compound, space group, system, method, remark, result
Ti2RuAu, "P4/mmm, no. 123", "Ta dopant on a Ti site, 1 in 16", DFT-r2SCAN, -, unit cell dimension a 3.057 angstrom; cell length c 6.765 angstrom; average of the 13 shortest interatomic distances from the doping site 2.883 angstrom; atomic volume change ΔΩ/Ω0 0.451 %
HfGe4SiN8, "R3m, no. 160", "neutral N-site vacancy (next to 1 Si), 28-atom cell, from the pure elements", DFT-HSE06, doubtful: it includes the strain energy of another functional's geometry, formation energy 2.6 eV
ReO3 (10-10) surface, "P6/mmm, no. 191", 9.3 Å film, HSE12s+SOC, -, average DOS within approximately ±0.2 eV of the Fermi level 0.192 states/eV per atom
La4Pd3Ag, "Pmm2, no. 25", -, DFT-PBEsol, -, average DOS within approximately ±0.4 eV of the Fermi level 0.859 states/eV per atom
Ga6AsP5, "R3, no. 146", -, DFT-r2SCAN, -, threshold energy for strong absorption (10 per micrometer) 2.891 eV; reflectivity R(λ = 589 nm) 31.21 %; refractive index at 589 nm 3.531; k at 589 nm 0.030; refractive index at 193 nm 1.530; k at 193 nm 3.005
BaGe7As10P2, "P-1, no. 2", -, SevenNet-l3i5 (machine-learned potential), -, bulk elastic modulus 27 GPa
ScRuCoP2 (100) surface, "I-4m2, no. 119", 5.7 Å film, MACE-MPA-0 (machine-learned potential), -, E_surf 1.6 J m⁻²
GeSiC, "P-3m1, no. 164", -, vdW-DF-cx, -, average DOS within approximately ±0.4 eV of the Fermi level 0.105 states/eV per atom
K2CuCoH6, "P-3m1, no. 164", -, DFT-PBEsol, -, average volume per atom 12 Å³/atom
Ba2CrNbO6, "Fm-3m, no. 225", -, WC, not the ground state, calculated band gap 0.8 eV
HfMoAs (10-10) surface, "P-62m, no. 189", 6.1 Å film, r2SCAN+SOC, -, average DOS within approximately ±0.2 eV of the Fermi level 0.711 states/eV per atom
Mg6Pt2Ag (10-10) surface, "P-3m1, no. 164", 15.9 Å film, DFT-r2SCAN, -, E_surf 1.0 J m⁻²
ordered P2Se0.5S2.5, "P1, no. 1", -, PET-OMat-S+D3(BJ) (machine-learned potential), -, enthalpy of formation -0.2 eV per atom
La4PdPSe2, P2/m, -, DFT-r2SCAN, -, bulk elastic modulus 69 GPa
ferruccite (NaBF4), Cmcm, "(100) surface, 6.8 Å film", r2SCAN+D4, -, VBM depth below vacuum 9.9 eV
CaCuAl, -, "(100) film, about 14 Å thick (on the ordered crystal's own axes), with Pt for the outermost Cu", DFT-PBEsol, doubtful, average DOS within approximately ±0.2 eV of the Fermi level 0.560 states/eV per atom
InSe2, -, "neutral Se-site vacancy (next to 3 In) in a sheet, 24-atom cell", DFT-HSE06, doubtful, E_vac − E_CBM 6.1 eV
In6P5As, "C2, no. 5", -, rVV10, -, calculated maximum gap around the Fermi energy 0.250 eV; calculated occupied-unoccupied gap 0.250 eV
La5Ga2 (001) surface, "C2/c, no. 15", 13.0 Å film, DFT-HSE06, -, calculated band gap 0.0 eV
Zn3V2O8, Cmce, "Ag substituting for V, 1 in 4", r2SCAN+D3(BJ), -, cell spin magnetic moment 4 Bohr magnetons; maximum local spin moment 0.754 Bohr magnetons
ZrTi2Pt9, "P4/mmm, no. 123", "Ta dopant on a Ti site, 1 in 4", DFT-HSE06, doubtful: it includes the strain energy of another functional's geometry, substitution energy 1.2 eV
Cd4ZnHgS4Se2, Cm, -, DFT-r2SCAN, -, excess enthalpy over a mechanical mixture of Cmc21 Cd2HgS2Se and Cmc21 Cd2ZnS2Se 4.364 meV atom⁻¹
Pt4AuCu (110) surface, "P4/mmm, no. 123", 7.8 Å film, DFT-HSE06, -, average DOS within approximately ±0.2 eV of the Fermi level 0.588 states/eV per atom
MgSeO4 (100) surface, "I-4, no. 82", 8.1 Å film, DFT (LDA), -, E_vac − E_CBM 5.0 eV